First-principles data

Q: What does RPBE ΔSCF on r2SCAN+rVV10 geometries give for a surface Mo atom (bonded to 10 Mo, and to Ti and Br of the adsorbate; level with the adsorbate-free surface's top heavy atom; one of 4 alike) beside reacted TiBr4 (split into Br2Ti (on Mo) and 2 × Br (on Mo)) on bare Mo(110) (coverage 0.89 per nm²) (remark: its lab check passed, but had no case like this; other products may be lower)?
A: The core-level Mo 3d5/2 binding energy (from the Fermi level, calibrated to one measured line) is 227.65 eV and the core-level Mo 3d5/2 binding-energy shift (relative to the substrate's own line) is -0.25 eV.

Q: What does r2SCAN ΔSCF on r2SCAN+rVV10 geometries give for a Mo atom (in F6Mo; bonded to 6 F, and to O of the surface) of reacted MoF6 (turned into F6MoO (with O from the slab, on Zn)) on hydroxylated w-ZnO(101̄0), 3.0 OH_t + 3.0 OH_b + 3.0 H₂O per nm² (surface concentration Γ = 0.75 nm⁻²) (remark: its lab check passed, but had no case like this; its calibration, in a metal, may not carry over; other products may be lower; less sure, as electrons probably drifted into a level that the hole pulls down; functionals disagree widely; less sure for a transition metal in a compound)?
A: The core-level Mo 3d5/2 binding energy (from the vacuum level of the adsorbate-free surface, calibrated to one measured line) is 238.52 eV.

Q: What does PBEsol ΔSCF on r2SCAN+rVV10 geometries give for a Mo atom (bonded to 2 O and 2 Cl, and to 2 N of the surface) of intact adsorbed MoO2Cl2 on AlN(10-10), with one NH2 on each top Al and one H on each top N (coverage 1.08 per nm²) (remark: its lab check passed, but had no case like this; its calibration, in a metal, may not carry over; less sure, as electrons probably drifted into a level that the hole pulls down; functionals disagree widely; less sure for a transition metal in a compound)?
A: The core-level Mo 3d5/2 binding energy (from the vacuum level of the adsorbate-free surface, calibrated to one measured line) is 235.59 eV.

Q: What does RPBE ΔSCF on r2SCAN+rVV10 geometries give for a Mo atom (bonded to 3 C, and to O and 3 Ru of the surface) of intact adsorbed Mo(C6H6)2 on Ru(0001) slab with an ordered (2×2) overlayer of O adatoms in threefold hcp positions (¼ monolayer) (surface concentration Γ = 0.99 nm⁻²) (remark: its lab check passed, but had no case like this; partly dissociated, with a bond stretched by over 18%; its calibration, in a metal, may not carry over; at best metastable, as a reacted form is lower; a bond of the surface opens; less sure for a transition metal in a compound)?
A: The core-level Mo 3d5/2 binding energy (from the Fermi level, calibrated to one measured line) is 228.03 eV.

Q: What does HSE06 ΔSCF on r2SCAN+rVV10 geometries give for a Mo atom (bonded to 2 O and 2 Cl, and to O of the surface) of intact adsorbed MoO2Cl2 on hydroxylated m-HfO₂(001) slab with 7.6 bridge-bonded OH per nm² of surface (surface concentration Γ = 0.95 nm⁻²) (remark: its lab check passed, but had no case like this; its calibration, in a metal, may not carry over; less sure, as electrons probably drifted into a level that the hole pulls down; functionals disagree widely; less sure for a transition metal in a compound)?
A: The core-level Mo 3d5/2 binding energy (from the vacuum level of the adsorbate-free surface, calibrated to one measured line) is 238.73 eV.

Task: estimate the HSE06 ΔSCF on r2SCAN+rVV10 geometries result for a Mo atom (bonded to 6 F, and to P of the surface) of intact adsorbed MoF6 on bare InP(110) (coverage 0.68 per nm²) (remark: its lab check passed, but had no case like this; its calibration, in a metal, may not carry over; less sure, as electrons probably drifted into a level that the hole pulls down; functionals disagree widely; less sure for a transition metal in a compound).
Answer: core-level Mo 3d5/2 binding energy (from the vacuum level of the adsorbate-free surface, calibrated to one measured line) 238.78 eV

Task: estimate the PBEsol ΔSCF on r2SCAN+rVV10 geometries result for a Mo atom (in F5Mo; bonded to 5 F, and to Cu of the surface) of the adsorbed product of the step MoF6 → MoF5* + F* on adsorbate-free Cu(111) (surface concentration Γ = 1.14 nm⁻²) (remark: its lab check passed, but had no case like this; may be in another magnetic state; its calibration, in a metal, may not carry over; the product may have lower forms; less sure for a transition metal in a compound).
Answer: core-level Mo 3d5/2 binding energy (from the Fermi level, calibrated to one measured line) 229.28 eV